Compound  Space group  Case  Theory  Result
Sr₅Al₆  P-6m2, no. 187  neutral vacant Sr site (5-fold site), periodic cell with 33 atoms  DFT-r2SCAN  average nearest-neighbor outward relaxation at the defect site -0.019 Å; displacement d_max of the most displaced host atom 0.186 Å
NbPd2  Immm  (010) surface, 7.8 Å film  DFT-r2SCAN  electronic DOS in a window of about ±0.2 eV centered on the Fermi energy 0.812 states/eV per atom
Sr₂Ti₂O₅  P4/mmm, no. 123  neutral interstitial Sr, periodic cell with 36 atoms  DFT-HSE06  electronic DOS in a window of about ±0.4 eV centered on the Fermi energy 0.261 states/eV per atom
Cu₂ZnSnSe₂Te₂  Fmm2, no. 42  -  DFT-PBEsol  electronic DOS in a window of about ±0.4 eV centered on the Fermi energy 0.182 states/eV per atom
Zr₃FeSi₃  C2/m, no. 12  -  DFT-HSE06  electronic DOS in a window of about ±0.4 eV centered on the Fermi energy 0.307 states/eV per atom
B2 RuAl  Pm-3m  Gd substituting for Ru, 25% Gd  PBEsol+DMFT  maximum long-time d-shell magnetic moment in the paramagnetic phase 0.075 Bohr magnetons; largest instantaneous d-electron local moment 1.442 Bohr magnetons
RuIr₂Co₂  P-3m1, no. 164  (10-10) facet, 4.6 Å slab  DFT (LDA)  electronic DOS in a window of about ±0.2 eV centered on the Fermi energy 1.509 states/eV per atom; spin polarization P close to the Fermi level -35.99 %; maximum spin magnetic moment on a single atom 1.842 Bohr magnetons
CdCl2-type CdBr₂  R-3m, no. 166  freestanding sheet, 3L  DFT (LDA)  E_vac − E_VBM 7.4 eV